{"formula": "amorphous InGaZnO4", "case": "In atom (bonded to 5 O; 2.96 Å from the defect) at an O vacancy holding two H (charge +2; as one H on metal and a hydroxyl; the missing O was bonded to 1 In, 1 Ga and 1 Zn; nearest metals Zn at 1.9 Å, Ga at 2.0 Å, In at 2.5 Å, Ga at 2.7 Å and Ga at 3.1 Å)", "xc": "DFT-r2SCAN", "remark": "not checked against measurements; a learned potential made the glass; without the cell's charged background, about 0.2 eV higher per unit of positive charge; with the core hole its sign may differ", "initial-state contribution to the In 1s binding energy shift from the average over In atoms in the defect-free film [eV]": -0.09, "initial-state In 1s core-level binding energy shift relative to the same atom in the defect-free structure [eV]": 0.14}